compound; space group; method; remark; enthalpy of formation [eV per atom]
Hf3Co4Ge4; Immm; optB86b-vdW; doubtful: it includes the strain energy of another functional's geometry; -0.6
SnGe2STe2; No. 44; PET-MAD-S 1.6 (machine-learned potential); -; -0.1
zirconium gold sulfide (ZrAu3S4); No. 215; MS2; -; -0.3
C6H5FN2S2; No. 14; DFT (LDA); doubtful: it includes the strain energy of another functional's geometry; -0.1
RhCoNi2Ag2 intermetallic; No. 8; DFT-HSE06; doubtful: it includes the strain energy of another functional's geometry; 0.1
Hg4ZnSeTe4; No. 160; PET-OMat-S (machine-learned potential); -; -0.2
BaPb2Te2Se; No. 71; DFT-r2SCAN; -; -1.1
TaCrPt6 intermetallic; No. 187; DFT-r2SCAN; doubtful: two programs disagree under PBEsol; -0.5